According to GGA-PBE, a neutral Ge-on-Si antisite (site 7 of 7) in Ge₃Si₇ (Cm) (30-atom cell) has an avg. 1NN radial relaxation around the defect (+ outward, − inward) of 0.044 angstrom and a largest displacement of a host atom of 0.044 angstrom. According to GGA-PBE, a (101̄0) slab of wurtzite zinc selenide (7.0 Å film) has a surface energy σ of 0.27 J/m². In the lab, ZnSe (F-43m) shows a surface energy of 0.6 J/m² ((110) face, fracture energy, fracture experiments). According to PW91, a (0001) slab of beta-silicon nitride (P6₃/m) (4.4 Å film) (remark: doubtful: it includes the strain energy of another functional's geometry) has a surface energy σ of 2.86 J/m². Experimentally, Si3N4 (phase not stated) has a mean surface energy of 1.8 J/m² (clean powder). At the HSE level, I substituting for Se (next to 3 Bi) in a sheet of Bi3SbSe3Te3 (1 in 6) (remark: doubtful) shows a total spin magnetic moment of the cell of 0.000 μ_B and a maximum spin magnetic moment on a single atom of 0.000 μ_B. According to GGA-PBEsol, Zn₂SeS (P4̄m2) has a crystal density of 4.830 g/cm³, a mean distance to the closest neighbouring atom of 2.360 angstrom, a mean interatomic distance between sulfur and its 4 nearest neighbouring atoms of 2.339 angstrom and a mean interatomic distance between selenium and its 4 nearest neighbouring atoms of 2.424 angstrom. According to optB88-vdW, a (100) slab of WMoSi₄ (C2/m) (3.9 Å film) (remark: doubtful: it includes the strain energy of another functional's geometry) has a surface energy σ of 2.30 J/m². According to r²SCAN, a nanosheet of GeSb₂Se₂Te₂ (R3m) (1 layer) (remark: doubtful) has a conduction band minimum below the vacuum level of 3.88 eV. According to HSE06@PBE, a (101̄1)-oriented film of sodium niobate (NaNbO₃) (about 9 Å thick) has a VBM depth below vacuum of 7.62 eV. At the GGA-PBEsol level, a neutral Ga-on-Te antisite in a sheet of gallium telluride (GaTe) (36-atom cell) (remark: doubtful) shows a work function of 4.70 eV. At the SevenNet-l3i5+D3(BJ) (machine-learned potential) level, Ca₂TiSnO₆ (I4/m) shows a volume per atom of 12.0 Å3/atom. At the r²SCAN level, a (010) slab of Ga₃AsSb₂ (Imm2) (19.0 Å film) shows a conduction band minimum below the vacuum level of 4.18 eV. At the EAM (force field) level, a (110) slab of NiFe (P4/nmm) (5.3 Å film) shows a surface energy σ of 1.83 J/m². According to PBE0@PBE, SiGe₅N₈ (Pm) has a calculated energy band gap of 4.75 eV. According to GGA-PBE, a (111) slab of L12 PdCu₃ (4.3 Å film) has a work function of 4.96 eV. According to GGA-PBEsol, Se at the Cl position (next to 3 Hf and 3 N) in a sheet of HfZrN₂Cl₂ (1 in 8) has a length of lattice vector a of 3.571 angstrom, a z_max − z_min of the atomic positions of 6.317 angstrom, an average distance from the dopant site to its 6 nearest neighbors of 2.969 angstrom and a ΔA_atom/A_atom of 0.058 %. At the GGA-PBE level, a (001) slab of TiSi2-type titanium digermanide (4.4 Å film) shows a mean distance to the closest neighbouring atom of 2.599 angstrom, a slab thickness between the outermost nuclei of 2.385 angstrom and a closest atom–atom distance of 2.599 angstrom.